DFT results

Ba2HfS5Zn (Cmc2_1), temperature: 600 K
functional: r²SCAN+rVV10
ω at 50% κ_ph accumulation (100 nm grains): 40 cm^-1
ω at 90% κ_ph accumulation (100 nm grains): 107 cm^-1

BaGeB2Se6 (P1), at 600 K
functional: r²SCAN
ω at 50% κ_ph accumulation (100 nm grains): 38 cm^-1
ω at 90% κ_ph accumulation (100 nm grains): 131 cm^-1

LaO6SbTi (P312), temperature: 300 K
functional: r²SCAN
ω at 50% κ_ph accumulation (100 nm grains): 75 cm^-1
ω at 90% κ_ph accumulation (100 nm grains): 268 cm^-1

stibivanite (O5Sb2V) (C2/c), temperature: 300 K
functional: r²SCAN+U
ω at 50% κ_ph accumulation (100 nm grains): 61 cm^-1
ω at 90% κ_ph accumulation (100 nm grains): 333 cm^-1